DFT results

one K interstitial in carbon-doped oxide (SiCOH) with one in four bridges being CH₂, charge state +1, averaged over cells by HSE06 on r²SCAN geometries (remark: not checked against measurements; the glass is a bond-switching model) => barrier to migrate 10 Å from its lowest site 1.02 eV
ion-pair production in the gas phase (e + OsH₄ → OsH₃⁺ + H⁻ + e) by r²SCAN-D4//ωB97X-D3(BJ) (remark: not checked against measurements) => thermochemical threshold energy at 0 K 10.87 eV